First-principles data

Formula; Space group; System; Method; Remark; Result
cubic perovskite BaO₃Ti; -; under biaxial strain of -4.5% in the (001) plane; DFT (PBEsol); doubtful; hole mass (harmonic mean over directions) 1.135 m_e
MgSiV2O8; Amm2; -; PET-OMat-S (machine-learned potential); -; volume 11.4 Å³/atom